## monoclinic ZrO2, Pd_{Zr}, charge -1, spin 1/2, about C1 symmetry, nucleus: Pd with 6 O at 1.97 to 2.25 Å, part of the defect and with the most spin
DFT-HSE06 results
remark: transition-metal guests' couplings missed their lab check; the orbital term is left out, and may be large
axial ¹⁰⁵Pd hyperfine coupling b (A∥ = a + 2b): -37.8 MHz